{"compound": "magnesium silicon phosphide", "space_group": "Pna2_1", "method": "DFT (r2SCAN)", "remark": "without LO-TO splitting", "ω_max(Γ) [cm⁻¹]": 499}
{"compound": "MgFeO(PO4)", "space_group": "Cc", "method": "r²SCAN+U", "spontaneous polarization [μC/cm2]": 24.3, "upper bound on the polarization switching barrier [meV atom⁻¹]": 18.6, "upper bound on the polar well depth [meV atom⁻¹]": 9.9, "intrinsic coercive field Ec (upper bound) [MV/cm]": 40.3, "total-energy difference E(nonpolar reference) − E(polar) [meV atom⁻¹]": 9.9}
{"compound": "PbVO3Cl", "space_group": "Pnma", "system": "holes", "method": "HSE06 + SOC", "maximum power factor per unit relaxation time (PF/τ) at 300 K [×10¹⁰ W/(m K² s)]": 12, "maximum power factor per unit relaxation time (PF/τ) at 600 K [×10¹⁰ W/(m K² s)]": 19, "maximum power factor per unit relaxation time (PF/τ) at 900 K [×10¹⁰ W/(m K² s)]": 21}
{"compound": "silver aluminum disulfide", "space_group": "Pna2_1", "method": "DFT (r2SCAN)", "Froehlich coupling parameter of the electron polaron": 0.552, "electron polaron stabilization energy [meV]": 24, "effective mass of the electron polaron [mₑ]": 0.27, "average LO phonon energy [meV]": 43}
{"compound": "C2H8Li2N8O8", "space_group": "C2/c", "method": "r²SCAN+rVV10", "remark": "without LO-TO splitting", "ω_max(Γ) [cm⁻¹]": 3598}
{"compound": "Bi2Sn2S5", "space_group": "P-3m1", "method": "r²SCAN+rVV10 and r²SCAN", "frequency of the strongest IR mode [cm⁻¹]": 62, "band strength A of the most intense IR absorption [km/mol]": 6562, "infrared intensity sum [km/mol]": 9566, "highest polar LO phonon frequency [cm⁻¹]": 254}
{"compound": "ZnBeS2", "space_group": "Cm", "method": "hybrid DFT (HSE06)", "optical dielectric constant": 5.07, "n": 2.25, "optical anisotropy Δn": 0.026, "R (below Eg)": 0.148, "electronic polarisability [Å³ per formula unit]": 9.26}
{"compound": "LuCuS2", "space_group": "P3m1", "method": "DFT (r2SCAN)", "average LO phonon energy [meV]": 33}
{"compound": "C6H12MnN8O4", "space_group": "P-1", "method": "r²SCAN+rVV10", "average second-order on-site IFC of Mn atoms [N/m]": 159, "average second-order on-site IFC of C atoms [N/m]": 814, "average second-order on-site IFC of O atoms [N/m]": 418, "average second-order on-site IFC of N atoms [N/m]": 718, "average second-order on-site IFC of H atoms [N/m]": 230}
{"compound": "Y2GeTaN5", "space_group": "Cmc2_1", "system": "electrons in the conduction band", "method": "HSE06 + SOC", "900 K Seebeck coefficient when doped to 1e+18 carriers per cubic centimeter [uV/K]": -552, "900 K Seebeck coefficient when doped to 1e+19 carriers per cubic centimeter [uV/K]": -358, "900 K Seebeck coefficient when doped to 1e+20 carriers per cubic centimeter [uV/K]": -175}
{"compound": "Sr2BiVO6", "space_group": "Cmc2_1", "method": "DFT (r2SCAN)", "highest polar LO phonon frequency [cm⁻¹]": 875}
{"compound": "caesium selenide", "space_group": "Pnma", "method": "r²SCAN+rVV10", "phonon free energy Fph(50 K) [meV atom⁻¹]": 9, "phonon free energy Fph(100 K) [meV atom⁻¹]": -4, "phonon free energy Fph(200 K) [meV atom⁻¹]": -45, "phonon free energy Fph(298 K) [meV atom⁻¹]": -98, "phonon free energy Fph(600 K) [meV atom⁻¹]": -306, "phonon free energy Fph(1000 K) [meV atom⁻¹]": -642}